Formula & Space group & Case & Functional & Result & measured \\
\hline
CuGaSnSe4 & I-4 & neutral Se vacancy, 35-atom cell & HSE & computed widest gap near the Fermi level 1.461 eV; computed gap between filled and empty levels 1.461 eV & undoped CuGaSnSe4 (tetragonal): band gap 1.42 eV \\
Cs₂Ga₂As₂O(110) surface & C2/m & 7.6 Å thick & r²SCAN & computed smallest direct gap 1.736 eV & - \\